Computed values

compound  symmetry  method  result
InSeS2  P1  rVV10  maximum phonon frequency at Γ (simulation cell) 326.8 cm^-1; ΔE_mix vs. P1 InSe3 and P1 InS3 -1.295 meV/atom
indium lead antimonide InPbSb  P3m1  GGA-PBEsol  maximum phonon frequency at Γ (simulation cell) 126.7 cm^-1